Q: What does HISS give for oxygen vacancy near the a-HfO2/a-Al2O3 interface (4.1 Å into the amorphous Al2O3 from interface 1, at a site bonded to 3 Al, Fermi level at the VBM of amorphous HfO2, against O2 molecules) (remark: one site in one model; not checked against measurements)?
A: The formation energy (charge 0) is 7.20 eV.

Q: What does r²SCAN give for a Ge vacancy near the interface of SiO2 on Si0.75Ge0.25(110) strained to Si (4.8 Å into the Si0.75Ge0.25 from interface 1, at a site bonded to 1 Ge + 3 Si, Fermi level at the VBM of Si0.75Ge0.25, against Ge) (remark: one site in one model; the carrier is trapped on other atoms nearby; not checked against measurements)?
A: The formation energy (charge -1) is 3.61 eV.

Task: estimate the rev-vdW-DF2 result for atomic nitrogen on the (111) surface of rhodium precovered with 1.9 ethylcyclopentadienyl groups per square nanometer (1.57 nm² cell) (remark: this method missed its lab check on clean surfaces).
Answer: formation energy (against NH3(g) and H2(g)) 0.40 eV

Q: What does HISS give for interstitial-type O defect near the boundary of non-crystalline Al2O3 on non-crystalline SiO2 (0.1 Å into the amorphous SiO2 from interface 2, bonded to 1 Al + 1 O at charge +1, bonded to 3 Al at charge -2, Fermi level at the VBM of amorphous Al2O3, against O2 molecules) (remark: one site in one model; not converged with the cell's size; not checked against measurements)?
A: The formation energy (charge +1) is -1.22 eV.

Task: estimate the HISS result for Al_Si near the SiO2/Al0.25Ga0.75N polar-face interfaces (5.7 Å into the amorphous SiO2 from interface 2, the N face, (000-1), of Al0.25Ga0.75N against SiO2, at a site bonded to 4 O, Fermi level at the VBM of Al0.25Ga0.75N, against fcc Al and Si) (remark: one site in one model; a hybrid's energy for a metal is a doubtful reference; not checked against measurements).
Answer: formation energy (charge +1) 1.72 eV, formation energy (charge 0) 2.68 eV and formation energy (charge -1) 3.63 eV

Q: What does HSE06 give for V_O near the interfaces of a Hf0.5Zr0.5O2/SiO2 bilayer on Si(001) (2.6 Å into the amorphous SiO2 from interface 4, the lower (001) face of Si against SiO2, at a site bonded to 2 Si, Fermi level at the VBM of Si, against O2 molecules) (remark: one site in one model; includes a wider rearrangement of the stack; not converged with the cell's size; not checked against measurements)?
A: The formation energy (charge +2) is 5.44 eV and the formation energy (charge 0) is 5.48 eV.

Q: What does r2SCAN+rVV10//rev-vdW-DF2 give for Ru(CH3NC(CH3)NCH2)(Me-amd)(CO)2 adsorbed on Al/Ru-terminated RuAl(110) (Me-amd: N,N'-dimethylacetamidinate) (remark: the same calculation in rev-vdW-DF2 missed its lab check; the slab's lower magnetic state isn't used)?
A: The formation energy (against Ru(s), CH4(g), NH3(g), H2O(g) and H2(g)) is 9.86 eV.

Task: estimate the optB88-vdW//rev-vdW-DF2 result for dmap adsorbed on Ni/Si-terminated NiSi(111) precovered with 13.0 Si per nm² (1.54 nm² cell, dmap: 1-dimethylamino-2-propoxide) (remark: the same calculation in rev-vdW-DF2 missed its lab check on clean surfaces; the search may have missed a lower arrangement of the layer).
Answer: formation energy (against CH4(g), H2O(g), NH3(g) and H2(g)) 2.64 eV

Q: What does DD-PBE0 give for fluorine interstitial defect in a-In-Zn-O, In/Zn = 2/1 (at a site where it rests at charge -1 as a fluoride ion, with F bonded to Zn at 2.07 Å, Zn at 2.08 Å, Zn at 2.24 Å, Fermi level at the conduction band minimum, against ½F2) (remark: a learned potential made the glass; not checked against measurements; one site in one model)?
A: The formation energy (charge -1) is -2.89 eV.

Task: estimate the HSE06 result for the oxygen vacancy near the interface between Al2O3 and In-terminated InP(001) (4.6 Å into the amorphous Al2O3 from interface 1, the upper cation-terminated (001) face of InP against Al2O3, at a site bonded to 3 Al, Fermi level at the VBM of InP, against O2 molecules) (remark: one site in one model; a charge may be bound only by the small cell; a lower structure may be missing; not checked against measurements).
Answer: formation energy (charge +2) 0.89 eV

Task: estimate the r2SCAN+rVV10//rev-vdW-DF2 result for Ti(CH3C(CH3)O) adsorbed on Si/Ti-terminated C54-TiSi2(131) (axes a < b < c) (remark: the same calculation in rev-vdW-DF2 missed its lab check).
Answer: formation energy (against Ti(s), CH4(g), H2O(g) and H2(g)) 0.54 eV

Task: estimate the HSE06 result for interstitially incorporated H close to where the Al2O3 film meets the 4H-SiC(0001) substrate (0.4 Å into the amorphous Al2O3 from interface 2, the C face, (000-1), of 4H-SiC against Al2O3, bonded to 1 C at charge +1, bonded to 1 C at charge -1, Fermi level at the VBM of 4H-SiC, against H2 molecules) (remark: one site in one model; includes a wider rearrangement of the stack; not checked against measurements).
Answer: formation energy (charge -1) -0.40 eV

Q: What does rev-vdW-DF2 give for HCO adsorbed on the Ir(111) surface with 1.9 preadsorbed acetylacetonate ligands per nm² (1.61 nm² cell, acac: acetylacetonate) (remark: this method missed its lab check on clean surfaces)?
A: The formation energy (against CH4(g), H2O(g) and H2(g)) is 1.13 eV.

Task: estimate the r2SCAN+rVV10//rev-vdW-DF2 result for H adatom on Si-precovered (14.8 per nm²), Si-terminated Mo3Si(110) (1.35 nm² cell) (remark: the same calculation in rev-vdW-DF2 missed its lab check on clean surfaces; the surface itself rearranges; the layer has a lower arrangement that the search missed).
Answer: formation energy (against H2(g)) -0.20 eV and change in adsorption energy from the clean surface (positive if weaker) -0.06 eV

Task: estimate the HSE06 result for near-interface N_O in an a-Al2O3/a-InGaZnO4 stack (6.6 Å into the amorphous InGaZnO4 from interface 2, at a site bonded to 2 Ga + 1 In + 1 Zn, Fermi level at the VBM of amorphous InGaZnO4, against N2 molecules and O2 molecules) (remark: one site in one model; includes a wider rearrangement of the stack; not converged with the cell's size; an unsure charge correction; not checked against measurements).
Answer: formation energy (charge +5) -6.33 eV, formation energy (charge +4) -3.97 eV and formation energy (charge +3) -1.23 eV

Q: What does r2SCAN+rVV10//rev-vdW-DF2 give for HCO on the (0001) surface of ruthenium precovered with 5.9 CO species per nm² (1.02 nm² cell) (remark: the same calculation in rev-vdW-DF2 missed its lab check on clean surfaces; an adsorbed state may be short-lived)?
A: The formation energy (against CH4(g), H2O(g) and H2(g)) is 1.34 eV and the change in adsorption energy from the clean surface (positive if weaker) is 0.11 eV.

Task: estimate the r²SCAN result for O interstitial in 1:1:2 (In:Ga:Zn) amorphous In-Ga-Zn oxide (at a site where it rests at charge 0 as a peroxide ion, with O bonded to Ga at 1.93 Å, Zn at 2.04 Å, and O bonded to Ga at 1.89 Å, Zn at 1.97 Å, Fermi level at the conduction band minimum, against ½O2) (remark: a learned potential made the glass; not checked against measurements, and a related check on crystals missed; one site in one model).
Answer: formation energy (charge -2) -1.50 eV

Task: estimate the HISS result for an O vacancy near the interface of SiO2 on Si(110) (0.7 Å into the amorphous SiO2 from interface 1, at a site bonded to 2 Si, Fermi level at the VBM of Si, against O2 molecules) (remark: one site in one model; not checked against measurements).
Answer: formation energy (charge 0) 5.37 eV

Q: What does HSE06 give for interstitial-type O defect near the boundary of non-crystalline Al2O3 on non-crystalline In3GaZn2O8 (1.3 Å into the amorphous Al2O3 from interface 1, bonded to 2 O at charge +2, bonded to 3 Al at charge -2, Fermi level at the VBM of amorphous In3GaZn2O8, against O2 molecules) (remark: one site in one model; includes a wider rearrangement of the stack; not converged with the cell's size; its depth differs with its charge; not checked against measurements)?
A: The formation energy (charge +2) is 0.16 eV.

Q: What does r2SCAN+rVV10//rev-vdW-DF2 give for Ni(EtCp) adsorbed on Al-terminated NiAl(100) (remark: the same calculation in rev-vdW-DF2 missed its lab check)?
A: The formation energy (against Ni(s), CH4(g) and H2(g)) is 5.25 eV.

Task: estimate the RPBE//rev-vdW-DF2 result for Al(CH3)2Cp adsorbed on Al-terminated Ni2Al3(10-11) (remark: the same calculation in rev-vdW-DF2 missed its lab check; an adsorbate's ring lies on the surface, and has nearly left its metal).
Answer: formation energy (against Al(CH3)2Cp(g)) -0.40 eV and formation energy (against Al(s), CH4(g) and H2(g)) 7.41 eV

Q: What does r²SCAN give for near-interface W_Ga in an a-Al2O3/a-InGa3Zn2O8 stack (0.6 Å into the amorphous InGa3Zn2O8 from interface 1, at a site bonded to 4 O, Fermi level at the VBM of amorphous InGa3Zn2O8, against bcc W and α-Ga) (remark: one site in one model; includes a wider rearrangement of the stack; not checked against measurements)?
A: The formation energy (charge +1) is -1.14 eV.

Task: estimate the optB88-vdW//rev-vdW-DF2 result for CN on Al/Ir-terminated IrAl(110) at an initial Al adatom coverage of 15.6 × 10¹⁴ cm⁻² (1.02 nm² cell) (remark: the same calculation in rev-vdW-DF2 missed its lab check on clean surfaces; the surface itself rearranges).
Answer: formation energy (against CH4(g), NH3(g) and H2(g)) 2.33 eV and change in adsorption energy from the clean surface (positive if weaker) 0.27 eV

Task: estimate the r2SCAN+rVV10//rev-vdW-DF2 result for CHNCH adsorbed on Pt(111) (remark: the same calculation in rev-vdW-DF2 missed its lab check).
Answer: formation energy (against CH4(g), NH3(g) and H2(g)) 3.17 eV